Calculated properties

According to HSE, a (110) slab of Rb3MnH5 (I4/mcm) (outermost layer Rb2H2, subsurface Rb, from the bulk band edges) has an electron affinity of 0.67 eV.

At the r2SCAN+rVV10 level, a (010) slab of PtOF2 (Pca2_1) (outermost layer F, subsurface F and Pt, from the bulk band edges) shows an electron affinity of 8.27 eV.

At the r²SCAN level, a (100) slab of Gd2ZrO5 (Cmcm) (outermost layer Gd2ZrO5, subsurface Gd2ZrO5, from the bulk band edges) shows an electron affinity of 1.26 eV.

According to HSE, a (10-11) slab of Sc6WO12 (R-3) (outermost layer 2 O, subsurface Sc, from the bulk band edges) has an electron affinity of 3.25 eV.

At the r²SCAN level, the (001) surface of Pd(SeO3)2 (P21/c) (ending in half a plane of O over half a plane of O and Se, from the bulk band edges) shows an electron affinity of 5.79 eV.

At the r²SCAN level, a (110) slab of Ge2SiO6 (C2/c) (outermost layer O, subsurface Ge, from the bulk band edges) shows an electron affinity of 3.56 eV.

At the HSE level, a (100) slab of Ba2ZnTeO6 (Fm-3m) (outermost layer ZnTeO4, subsurface O, from the bulk band edges) shows an electron affinity of 4.80 eV.

According to HSE, a (10-11) slab of Ge2TeSe (R-3m) (outermost layer a half layer of Se, subsurface Ge, from the bulk band edges) has an electron affinity of 3.98 eV.

According to HSE, a (100) slab of double perovskite NaBa2ReO6 (outermost layer O, subsurface 2 Ba, from the bulk band edges) has an electron affinity of 2.44 eV.

At the HSE level, the (110) surface of SrCu3Sn4O12 (Im-3) (ending in 2 O over O, from the bulk band edges) shows an electron affinity of 4.32 eV.

According to r2SCAN+U, the (111) surface of Cr2SiO4 (Fddd) (ending in Cr over O, from the bulk band edges) has an electron affinity of 2.23 eV.

According to r²SCAN, a (114) slab of GdBi2O4Cl (P4/mmm) (outermost layer BiO2, subsurface GdCl, from the bulk band edges) has an electron affinity of 3.91 eV.

According to r²SCAN, a (100) slab of half-Heusler ScNiSb (outermost layer a half layer of Ni, subsurface ScSb, from the bulk band edges) has an electron affinity of 3.44 eV.

According to r²SCAN, a (100) slab of NiSi64 (P-43m) (outermost layer 8 Si, subsurface 8 Si, 8 Si, 8 Si, 8 Si, 8 Si and 8 Si, from the bulk band edges) has an electron affinity of 4.62 eV.

At the r²SCAN level, a (201) slab of melilite-type Ba2ZnGe2OS6 (outermost layer S, subsurface S, S and Ge, from the bulk band edges) shows an electron affinity of 3.82 eV.

According to HSE, the (210) surface of Sr3NF3 (Pm-3m) (ending in F (out of SrF2) over SrF (out of Sr2NF) and SrF2, from the bulk band edges) has an electron affinity of 1.26 eV.

According to HSE, the (11-20) surface of PKU-5 (Al4B6O15) (ending in O over B, from the bulk band edges) has an electron affinity of 1.57 eV.

At the HSE level, a (10-11) slab of SrMg2As2 (P-3m1) (outermost layer Mg, subsurface As, from the bulk band edges) shows an electron affinity of 2.10 eV.

According to HSE, a (001) slab of RbPrTe4 (P4/nbm) (outermost layer a half layer of Rb, subsurface 2 Te, from the bulk band edges) (remark: The ionisation energy lies outside the usual range, so it may be wrong; 4f levels left out) has an electron affinity of 0.93 eV.

At the r²SCAN level, a (110) slab of fergusonite LaNbO4 (C2/c) (outermost layer La, subsurface O, from the bulk band edges) shows an electron affinity of 1.02 eV.

According to HSE, a (010) slab of InTaO4 (Pnc2) (outermost layer O, subsurface O, from the bulk band edges) has an electron affinity of 4.86 eV.

According to r²SCAN, a (100) slab of spinel CdIn2S4 (outermost layer a half layer of Cd, subsurface 2 S, from the bulk band edges) has an electron affinity of 4.65 eV.

At the HSE level, the (100) surface of Mg6ZrO8 (Fm-3m) (ending in Mg2ZrO4 over O, from the bulk band edges) shows an electron affinity of -0.25 eV.

According to HSE, a (311) slab of Pb7SnTe8 (Fm-3m) (outermost layer a half layer of Pb, subsurface 4 Te, from the bulk band edges) has an electron affinity of 3.57 eV.

At the r²SCAN level, a (001) slab of Rb2Gd4Cu4S9 (C2/m) (outermost layer S, subsurface Gd, from the bulk band edges) shows an electron affinity of 3.15 eV.

At the r²SCAN level, a (110) slab of KNa2CuO2 (I4mm) (outermost layer a half layer of Na, subsurface KCuO2, from the bulk band edges) shows an electron affinity of -0.14 eV.

At the r²SCAN level, a (011) slab of Na4SnO4 (P-1) (outermost layer Na, subsurface NaO, from the bulk band edges) shows an electron affinity of 2.07 eV.

At the HSE level, a (100) slab of calcium ferrite-type CaAl2O4 (outermost layer Ca, subsurface O, from the bulk band edges) shows an electron affinity of -1.10 eV.

At the HSE level, a (001) slab of C26H20N4O18Tb2 (P-1) (outermost layer O (out of HO), subsurface HN (out of H2N), H (out of H2N), C, C, H (out of HO) and C, from the bulk band edges) (remark: 4f levels left out) shows an electron affinity of 3.23 eV.

At the r2SCAN+rVV10 level, a (110) slab of Al2SbP (I-42d) (outermost layer Al, subsurface SbP, from the bulk band edges) shows an electron affinity of 3.95 eV.

According to HSE, a (100) slab of LaGaOSe2 (Pca2_1) (outermost layer a half layer of O, subsurface Ga, from the bulk band edges) has an electron affinity of 3.61 eV.

According to r2SCAN+rVV10, a (0001) slab of δ-GaSe (outermost layer Se, subsurface Ga, from the bulk band edges) has an electron affinity of 3.82 eV. Experimentally, GaSe (phase not stated) has an electron affinity of 3.35 eV.